r2SCAN meta-GGA predicts that LaSc2Zr (R3m) has a Re(ε) at 633 nm of -6.6 and an Im(ε) at 633 nm of 24.
HSE06 hybrid DFT gives Sc3InO2 (Pmmn) a computed band gap of 0.0 eV.
r2SCAN+rVV10 predicts that C12H13NO5 (P-1) has a conduction-band density-of-states effective mass of 7.2 m_0, a conduction band effective density of states N_c at room temperature of 4.9e+20 cm^-3, an energy offset of the second conduction band from the first of 0.27 eV, an effective mass of a hole (m*_h) of 3.3 m_0, an effective hole mass for density of states calculations of 4.7 m_0 and an effective density of states in the valence band at room temperature of 2.6e+20 cm^-3.
r2SCAN+rVV10 shifted to the HSE06 gap predicts that C18H11IN2O (P-1) has a static refractive index n(0) of 2.04, an electronic dielectric constant of 4.15, a RI at 589 nm of 2.22, a Δn (long-wavelength limit) of 0.763, an optical birefringence at 589 nm of 1.067 and a direct absorption edge (α = 1 μm⁻¹) of 2.78 eV.
r2SCAN shifted to the HSE06 gap predicts that MgTiNi2Sb2 (I-42d) has a computed absorption edge offset above E_g of 0.54 eV, a direct absorption edge (α = 10 μm⁻¹) of 1.29 eV, a direct absorption coefficient at 589 nm of 46 per μm and an ideal solar cell efficiency for a 0.5 μm thick absorber with direct absorption only of 11.1 %.
r2SCAN meta-GGA predicts that Hf3Fe2In3 (P-62m) has a plasma frequency of 3.24 eV, a Fermi velocity v_F (rms) of 4.53 ×10⁵ m/s, a ρ_0λ product of 22.8 ×10⁻¹⁶ Ω m², a min. plasma freq. of 2.35 eV, a Drude plasma energy (maximum over directions) of 4.51 eV and a ρλ product along the best axis of 12.2 ×10⁻¹⁶ Ω m².
r2SCAN+U gives Cu2ScCrO4 (P-3m1) an elastic stiffness constant C11 of 241 GPa, an elastic stiffness constant C12 of 75.0 GPa, an elastic stiffness constant C13 of 114 GPa, an elastic stiffness constant C33 of 437 GPa, an elastic stiffness constant C44 of 24.7 GPa and an elastic stiffness constant C14 of -0.4 GPa.
r2SCAN meta-GGA predicts that MgZr6In (Pm-3) has a plasma frequency of 2.68 eV, a Fermi velocity v_F (rms) of 3.96 ×10⁵ m/s and a ρ_0λ product of 29.2 ×10⁻¹⁶ Ω m².
r2SCAN meta-GGA predicts that NbV3C2As2 (P3m1) has an occupation n_4d per Nb atom of 4.2, an occupation n_3d per V atom of 3.9, a barycentre of the filled part of the V 3d band referenced to the Fermi energy of -2.94 eV, an occupation n_2p per C atom of 3.3, a barycentre of the filled part of the C 2p band referenced to the Fermi energy of -4.60 eV and an occupation n_4s per As atom of 1.6.
r2SCAN meta-GGA predicts that NiAsSe (Pca21) has a (ρλ)_max (worst transport axis) of 16.4 ×10⁻¹⁶ Ω m².
r2SCAN meta-GGA predicts that BaAlRuO6 (P312) has a conduction-band density-of-states effective mass of 7.2 m_0, a conduction band effective density of states N_c at room temperature of 4.8e+20 cm^-3, a separation between the lowest conduction band and the next one of the same spin of 0.09 eV, an effective mass of a hole (m*_h) of 4.0 m_0, an effective hole mass for density of states calculations of 3.4 m_0 and an effective density of states in the valence band at room temperature of 1.6e+20 cm^-3.
r2SCAN meta-GGA gives HfTiMoCu (P4mm) (remark: metallic, and in good metals electrons carry most of the heat) an electronic thermal conductivity from the Wiedemann–Franz law at room temperature of 24 W/(m K), a B/G of 3.13, a longitudinal elastic wave velocity (v_l) of 4.62 km/s, a transverse sound velocity of 2.18 km/s, an average speed of sound of 2.46 km/s, a Debye temperature of 288 K and a minimum lattice thermal conductivity κ_min of 0.78 W/(m K).
r2SCAN meta-GGA predicts that Sc3NiGe3 (C2/m) has a K_0 of 108 GPa.
r2SCAN+U gives Na2CaUCl8 (P2/m) a magnetisation μ_0M of 0.068 T.
r2SCAN meta-GGA gives FeAgZn6 (P4/mmm) a net magnetic moment μ of 0.0 μ_B/atom.
r2SCAN meta-GGA gives In6Sn (R-3) a shortest In–In bond length of 3.07 Å and a shortest Sn–Sn bond length of 3.07 Å.
r2SCAN+rVV10 predicts that Ga2ThBr6 (Pnnm) has a convex hull distance ΔE_hull of 98 meV per atom, a cohesion energy of 3.65 eV per atom, a crystallographic density D_x of 4.43 g/cm3 and a formation energy E_f calculated with spin–orbit coupling (SOC) of -1.277 eV per atom.
r2SCAN meta-GGA gives KBiTe2O8 (C2/c) a conduction-band effective mass at 5° from the c axis of 0.57 m_0, an effective electron mass in the b direction of 1.1 m_0 and an electron effective mass at 5° from the normal to the bc plane of 1.4 m_0.
r2SCAN+SOC predicts that Cd2SeS (P-4m2) has an energy separation between the VBM and the split-off band of 0.21 eV, a valence-band spin splitting of 0.00 meV and a SOC-induced conduction-band spin splitting of 0.00 meV.
r2SCAN+rVV10 predicts that Sr8Ag2N (C2/m) has a minimum Sr–N interatomic distance of 2.56 Å, a shortest Ag–Ag bond length of 2.86 Å and a minimum Sr–Ag interatomic distance of 3.15 Å.
r2SCAN meta-GGA predicts that Ca3RhAg2 (Cmmm) has an interband imaginary permittivity ε″ at 3 eV of 4.0 and an interband imaginary permittivity ε″ at 5 eV of 5.0.
r2SCAN+rVV10 gives NaYUS4 (Imma) a convex hull distance ΔE_hull of 64 meV per atom, a cohesion energy of 5.34 eV per atom, a crystallographic density D_x of 4.21 g/cm3 and a formation energy E_f calculated with spin–orbit coupling (SOC) of -1.939 eV per atom.
r2SCAN meta-GGA gives Ba2AgOsO6 (I4/m) a computed E_g^dir of 0.25 eV and a computed band gap with SOC of 0.13 eV.
HSE06 hybrid DFT gives CaAl2As2O7 (R32) a computed band gap of 5.5 eV.
r2SCAN+rVV10 gives AgRhTe4 (P2/m) an absorptive part ε_2 of the interband dielectric function averaged from 800 to 2500 nm of 30.
r2SCAN meta-GGA predicts that Mg4In5 (I4/mmm) has an absorptive part ε_2 of the interband dielectric function averaged from 800 to 2500 nm of 81.
r2SCAN+U+rVV10 predicts that CsSrMn2Cl8 (P-3) has a heat of formation of -1.8 eV per atom.
r2SCAN meta-GGA gives Sr2Zn4Ga3Sn (P-4m2) a shear modulus G of 32.2 GPa, a tensile modulus of 81.3 GPa, a Poisson's ratio of 0.26, a crystallographic density D_x of 6.01 g/cm3, a B of 57.0 GPa and a universal elastic anisotropy index of 0.08.
r2SCAN+U shifted to the HSE06 gap predicts that In2VO5 (Cmcm) has a refractive index n along [100] at λ = 589 nm of 2.16, a refractive index along the b axis at 589 nm of 2.10 and a c-axis refractive index at 589 nm of 2.09.
r2SCAN+rVV10 predicts that C18H10N2S2 (Pmn21) has a principal EFG component V_zz at the N site of -9.39 ×10²¹ V/m², an asymmetry parameter of the electric field gradient at N of 0.28, an absolute value of the nuclear quadrupole coupling constant of nitrogen of 4.64 MHz and a highest N NQR frequency of 3.80 MHz.
r2SCAN meta-GGA predicts that TaRhSi (P21/m) has an interband imaginary permittivity ε″ at 3 eV of 19 and an interband imaginary permittivity ε″ at 5 eV of 10.
r2SCAN meta-GGA predicts that Ba4Sr5Zn2 (P2/m) has a PDOS(E_F) of barium 5d orbitals per eV per atom of Ba of 0.74, a PDOS(E_F) of strontium 4d orbitals per eV per atom of Sr of 0.51 and a PDOS(E_F) of zinc 3d orbitals per eV per atom of Zn of 0.003.